DFT results

Crystal; Case; Method; Remark; Result
MoO2Br2 adsorbed on the Mo(110) surface precovered with 8.0 × 10^14 O atoms/cm²; 1.12 nm² cell; rev-vdW-DF2; "the layer rearranges into a higher form than its reference, and a lower one may exist; it may split as it lands"; "shortest bond from adsorbate Mo to surface Mo 2.52 Å; shortest bond from adsorbate Br to surface Mo 2.78 Å; shortest bond from adsorbate O to surface Mo 2.05 Å; longest Mo-Br bond length within the adsorbate 2.64 Å; longest Mo-O bond length within the adsorbate 2.14 Å"
Mo(NH)F adsorbed on the Mo/N-terminated (001) surface of β-Mo2N; -; rev-vdW-DF2; -; "shortest bond from adsorbate Mo to surface Mo 2.65 Å; shortest bond from adsorbate F to surface Mo 2.18 Å; shortest bond from adsorbate N to surface Mo 2.07 Å; Mo-F bond length within the adsorbate 2.01 Å; Mo-N bond length within the adsorbate 1.86 Å; N-H bond length within the adsorbate 1.02 Å"